* amorphous InGaZnO4 quenched at 270 K/ps, O atom (bonded to 3 In and 1 Zn; 2.63 Å from the defect) at an O vacancy with one H 3.0 Å away (charge -1; as H on metal; the missing O was bonded to 1 In, 1 Ga and 1 Zn; the metals nearest to the vacant site are Zn at 1.6 Å, In at 2.0 Å, Ga at 2.5 Å, Zn at 3.1 Å and Zn at 3.5 Å): r2SCAN (remark: such values missed their lab check; a learned potential made the glass; it may ionize in a larger cell; metals trap two of the electrons, and in HSE06 such forms are almost never as stable as charge +1; includes a lasting rearrangement of the glass) C_Q(¹⁷O) 2.32 MHz, quadrupolar asymmetry parameter ηQ 0.73
* Si–F cleavage reaction of Si(OH)3-F with OH⁻ in water, 1 further explicit water, etchant at 1 mol/L, associative path: ωB97M-V/SMD//B3LYP-D4 (remark: this method missed its lab check; with so few waters the separated reactants lie too high, so the etchant seems too reactive) relative electronic energy of the pre-reactive complex (separated reactants set to zero) -99.6 kJ mol⁻¹, electronic energy of TS1 (Si–O bond formation and H transfer) relative to the separated reactants -54.7 kJ mol⁻¹, adduct-intermediate electronic energy measured from the reactants at infinite separation -113.5 kJ mol⁻¹, ΔE_elec of the Si–F bond-breaking transition state TS2 vs. separated reactants -94.7 kJ mol⁻¹, electronic energy change from the isolated reactants to the product complex -109.9 kJ mol⁻¹